{"formula": "Ga dangling bond (backed by two As and one O) with added O near the interface of Al2O3 on cation-terminated In0.5Ga0.5As(001)", "case": "depth 0.4 Å in In₀.₅Ga₀.₅As from interface 1, upper cation-terminated In₀.₅Ga₀.₅As(001)/Al₂O₃ interface", "xc": "HISS", "remark": "one site in one model; shallow levels aren't counted; a lower structure may be missing; the passivant also bonds to other atoms; includes a wider rearrangement of the stack", "stable defect charge at EF − EV = 0, with EV that of In₀.₅Ga₀.₅As [e]": 1, "q (EF at In₀.₅Ga₀.₅As CBM) [e]": -1}